Q: What does vdW-DF-C09 give for orthorhombic Au4Ru4Mo3Ta (Imm2, No. 44) (remark: doubtful: it includes the strain energy of another functional's geometry)?
A: The energy of mixing ΔE_mix (reference states: TaRuAu and MoRuAu, both in space group I4mm) is 5.869 meV/atom.